Simulation summary

PBEsol ΔSCF on r2SCAN+rVV10 geometries gives a Ta atom (in C8H24N4Ta; bonded to 4 N, and to 2 O of the surface) of the adsorbed product of the step O-H* + Ta(NMe2)5 → O-Ta(NMe2)4* + HNMe2 on hydroxylated wurtzite ZnO(0001), with 5.6 bridging OH per nm² (coverage 0.92 per nm²) (remark: not checked against measurements; the slab has an unscreened polarization field; the product may have lower forms; less sure for a transition metal in a compound) a Ta 4f7/2 core-level shift vs. Ta bonded to 5 N in gas-phase pentakis(dimethylamido)tantalum of -1.77 eV.